First-principles data

B3LYP-D4/C-PCM with no outer waters predicts that aqueous [MoOF3(OH)(H2O)] (distorted octahedral, singlet) has a shortest Mo–F bond length of 1.889 Å, a max. Mo-F bond distance of 1.902 Å, a bond distance between molybdenum and the oxo oxygen of 1.664 Å, a Mo–OH distance of 1.853 Å and a Mo–O(H2O) bond length of 2.375 Å.
B3LYP-D4/C-PCM with no outer waters gives [MoF6(H2O)] in aqueous solution (capped trigonal prismatic, singlet) a shortest Mo–F bond length of 1.857 Å, a max. Mo-F bond distance of 1.869 Å and a Mo–O(H2O) bond length of 2.244 Å.
B3LYP-D4/C-PCM with no outer waters gives the MoF3(OH)3²⁻ ion in water solution (octahedral, triplet) (remark: a species may have a lower form) a shortest Mo–F bond length of 2.013 Å, a max. Mo-F bond distance of 2.060 Å, a smallest Mo–O bond length to a hydroxido ligand of 1.965 Å and a max. molybdenum–hydroxide bond length r(Mo–OH) of 2.059 Å.
B3LYP-D4/C-PCM with no outer waters gives the MoOF3(OH)2²⁻ ion in water solution (octahedral, doublet) a shortest Mo–F bond length of 2.021 Å, a max. Mo-F bond distance of 2.071 Å, a bond distance between molybdenum and the oxo oxygen of 1.714 Å and a Mo–OH distance of 1.984 Å.